## Cu4AgNb (F-43m), in the unit cell of NbRuCu4
DFT-PBEsol results
remark: without LO-TO splitting
top zone-centre optical mode: 401 1/cm

## TaTiBa2O6 (Fm-3m)
MACE-MPA-0 (machine-learned potential) results
polycrystalline P-wave velocity: 6.101 km/s
shear sound speed (polycrystalline): 3.465 km/s
θD from elastic constants: 478.6 K

## Pb3PtLa (I4mm)
DFT-PBEsol results
lowest zone-center optical phonon frequency (negative if imaginary): 29.46 1/cm

## Hf2N2Se (Immm)
GLLB-SC results
mh* (harmonic average over directions): 0.343 mₑ

## 10H-carborundum (P3m1)
HSEsol results
computed band gap Eg: 2.8 eV
experimental value: SiC (phase not stated): band gap 3.0 eV (indirect, at low temperature)

## Zr3SSe5 (P3m1)
DFT (LDA) results
remark: doubtful: it includes the strain energy of another functional's geometry
formation energy from the elements: -1.4 eV atom⁻¹

## CuAgInPd (P4mm)
DFT-PBEsol results
remark: without LO-TO splitting
top zone-centre optical mode: 176 1/cm

## Y2In2Se5S (Cm), -4.5% uniaxial strain along [001]
DFT (LDA) results
V/N: 26 Å³/atom